Calculated properties

## orthorhombic MnFe2 in Cmmm, (010) surface plane, 8.0 Å thin film
GGA-PBE results
work function: 4.76 eV

## In in Fm-3m, (001) surface, 9.6 Å film
GGA-PBE results
work function: 3.96 eV
experiment: In (tetragonal, In type, I4/mmm): work function 4.08 eV

## orthorhombic indium antimonide (InSb) in Pmmn, (010) surface plane, 11.7 Å thin film
LDA results
work function: 4.55 eV
experiment: InSb (zincblende, F-43m): work function 4.8 eV (300 K)

## tetragonal IrRhAl2 in P4/mmm, (110) surface plane, 10.5 Å thin film
r²SCAN results
work function: 5.05 eV

## TiO, (10-11) film, about 7 Å thick, with S for the outermost O
LDA results
work function: 4.46 eV

## Cu in Fm-3m, (001) surface, 14.3 Å film
GGA-PBEsol results
work function: 4.66 eV
experiment: work function 4.6 eV (single crystal, (001) face)

## CuSn4 in Ccce, (110) surface, 11.1 Å film
GGA-PBEsol results
work function: 4.21 eV

## PtNiAl3, thin film exposing the (11-20) face, around 8 angstroms thick, outermost aluminum swapped out for germanium
GGA-PBE results
work function: 4.67 eV

## MnP-type NiSi in Pnma, (100) surface, 7.6 Å film
GGA-PBEsol results
work function: 4.86 eV
experiment: NiSi (Pnma): work function 4.84 eV (approximate value)

## ordered AlSe0.5S0.5, Cd dopant on an Al site (next to 1 Al and 3 S) in a sheet, 12.5% Cd doping
LDA results
remark: doubtful
work function: 5.93 eV

## monoclinic NbReSi4 in C2/m, (100) surface plane, 4.0 Å thin film
GGA-PBE results
work function: 4.49 eV

## cubic LiGa3 in Pm-3m, (111) surface plane, 7.0 Å thin film
vdW-DF-cx results
work function: 3.85 eV

## titanium monosilicide (TiSi), thin film exposing the (010) face, around 8 angstroms thick, outermost titanium swapped out for tungsten
GGA-PBEsol results
work function: 4.37 eV

## MgZn3O4 in Amm2, (010) surface, 3.9 Å film
GGA-PBEsol results
work function: 5.63 eV

## orthorhombic platinum silicide, (001) surface plane, 8.9 Å thin film
LDA results
work function: 4.88 eV
experiment: PtSi (Pnma): work function 4.97 eV

## L10 PdPt, (101) surface plane, 6.7 Å thin film
r2SCAN+D3(BJ)-ATM results
work function: 5.49 eV